Simulation summary

compound	symmetry	case	method	electron affinity (EA) [eV]
monoclinic Rb2Cd2OSe2	C2/m, #12	(010) surface plane, 6.4 Å thick	HISS	2.51
monoclinic Tl2HgBr4	C2/m, #12	(110) surface plane, 8.4 Å thick	TASK	2.95
scheelite LiLuF4	-	(101) surface plane, 9.2 Å thick	r²SCAN+SOC	1.27
K2MgGeS4	I-42m	(100) surface, 3.8 Å film	r²SCAN	2.86
BiSbSTe2	-	sheet	HSEsol	4.47
Tl3SeF	P21/m	(010) surface, 4.2 Å film	r²SCAN	2.07
trigonal PbCd2STe2	P3m1, #156	(11-20) surface plane, 7.0 Å thick	HSE06	3.26
monoclinic BaAs3	P21/c, #14	(100) surface plane, 12.9 Å thick	r²SCAN+D3(BJ)-ATM	2.38